Simulation summary

Formula & Space group & Method & Result \\
\hline
orthorhombic Ba$_{3}$Y$_{2}$WO$_{9}$ & Immm & r2SCAN & atomic volume 15.5 A^3/atom \\
tetragonal CaMn$_{2}$Si$_{2}$ & I4/mmm & r2SCAN & abs(C$_{Q}$) for Mn 9.94 MHz; highest Mn NQR frequency 2.98 MHz; EFG V$_{zz}$ (Si) 2.61 ×10²¹ V/m²; (V$_{xx}$ − V$_{yy}$)/V$_{zz}$ at the Si site 0.00 \\